Computed values

| compound | space group | case | measured | functional | remark | surface energy [J/m²] |
|---|---|---|---|---|---|---|
| alpha-Ta2C | P-3m1 | (10-10) surface, 10.7 Å film | - | PET-OMat-S (machine-learned potential) | - | 3.22 |
| (11-20) ZrSiC2 surface | P63mc, hexagonal | 4.9 Å thick film | - | PET-OMat-S (machine-learned potential) | doubtful: the cells may differ in a second way, such as a distortion that only some of them made, so their differences needn't come from the stated change | 1.27 |
| (11-20) MgCa surface | R-3m, rhombohedral | 7.4 Å thick film | - | PET-OMat-S (machine-learned potential) | - | 0.43 |
| (010) MoW surface | Cmmm, orthorhombic | 4.4 Å thick film | - | LDA | doubtful: it includes the strain energy of another functional's geometry | 3.28 |
| (001) MnP-type molybdenum monoarsenide surface | Pnma, orthorhombic | 12.8 Å thick film | - | WC | doubtful: it includes the strain energy of another functional's geometry | 2.02 |
| (110) rock-salt calcia surface | Fm-3m, cubic | 6.8 Å thick film | CaO (Fm-3m): mean surface energy 1.3 J/m² | PBE+D3(BJ) | doubtful: it includes the strain energy of another functional's geometry | 1.75 |
| (001) titanium monoaluminide surface | C2/m, monoclinic | 8.6 Å thick film | - | PBEsol | - | 2.33 |
| (110) delta′-dititanium nitride surface | - | 5.8 Å thick film | - | PBEsol | - | 3.00 |
| Na2Li2TeSe | R3m | (11-20) surface, 9.4 Å film | - | r2SCAN+D3(BJ) | doubtful: it includes the strain energy of another functional's geometry | 0.39 |
| (11-20) ZnHgSeTe surface | P3m1, trigonal | 8.6 Å thick film | - | r2SCAN | - | 0.20 |
| (100) dimanganese antimonide surface | P4/nmm, tetragonal | 7.7 Å thick film | - | PBEsol | not the ground state | 1.37 |
| (010) NbTa2P3 surface | Amm2, orthorhombic | 9.9 Å thick film | - | PET-OMAD-S (machine-learned potential) | doubtful: the cells may differ in a second way, such as a distortion that only some of them made, so their differences needn't come from the stated change | 2.51 |
| YGa2 | P6/mmm | (11-20) surface, 10.6 Å film | - | SevenNet-0 (machine-learned potential) | - | 1.07 |
| (11-20) ZrHf2CN surface | R3m, rhombohedral | 4.9 Å thick film | - | r2SCAN | - | 2.77 |
| (110) Bi2In2Ni3 surface | C2/m, monoclinic | 7.9 Å thick film | - | PET-OMat-S (machine-learned potential) | - | 0.79 |
| (100) magnesium orthostannate surface | Pbam, orthorhombic | 5.2 Å thick film | - | r2SCAN | - | 1.70 |
| (100) thallium gallium ditelluride surface | I4/mcm, tetragonal | 12.5 Å thick film | - | PBEsol | - | 0.20 |
| CoAgCu2 | P-6m2 | (11-20) surface, 6.5 Å film | - | PBEsol | - | 1.54 |
| (110) IrMn2Ge surface | F-43m, cubic | 4.1 Å thick film | - | r2SCAN | doubtful: it includes the strain energy of another functional's geometry | 0.75 |
| (001) magnesia surface | Fm-3m, cubic | 8.5 Å thick film | surface energy 1.2 J/m² ((001) face, extrapolated to 0 K, cleavage or contact angle) | PBE | - | 0.90 |
| (11-20) CuPt-ordered GaInP2 surface | R3m, rhombohedral | 6.1 Å thick film | - | PBEsol | doubtful: it includes the strain energy of another functional's geometry | 0.78 |
| (100) Al2NiCo surface | Pmma, orthorhombic | 8.1 Å thick film | - | PET-OMat-S (machine-learned potential) | - | 1.71 |
| Ni | Fm-3m | (001) surface, 3.5 Å film | Ni (Fm-3m): mean surface energy 1.73 J/m² | MACE-MPA-0 (machine-learned potential) | - | 2.25 |
| (11-20) Al2GaP3 surface | P3m1, trigonal | 7.7 Å thick film | - | revPBE | doubtful: it includes the strain energy of another functional's geometry | 0.78 |
| (110) thortveitite-type YDS surface | - | 10.7 Å thick film | - | PBEsol | - | 1.04 |
| (100) rutile-type ruthenium oxide surface | - | 8.9 Å thick film | - | SevenNet-0 (machine-learned potential) | - | 1.40 |
| (001) aluminium tantalate surface | C2/m, monoclinic | 18.4 Å thick film | - | r2SCAN+D3(BJ)-ATM | - | 1.06 |
| (11-20) MgCdTe2 surface | P3m1, trigonal | 6.9 Å thick film | - | PBEsol | - | 0.31 |
| (010) GeSiO4 surface | Cmmm, orthorhombic | 6.1 Å thick film | - | PET-MAD-S 1.6 (machine-learned potential) | - | 0.98 |
| (100) osmium(IV) sulfide surface | Pnnm, orthorhombic | 4.5 Å thick film | - | LDA | doubtful: it includes the strain energy of another functional's geometry | 2.58 |
| (110) IrNbTa2 surface | Fm-3m, cubic | 6.8 Å thick film | - | PET-OMAD-S (machine-learned potential) | - | 2.55 |
| (010) PdTiSi2 surface | Pmc21, orthorhombic | 4.8 Å thick film | - | MACE-MPA-0 (machine-learned potential) | - | 1.36 |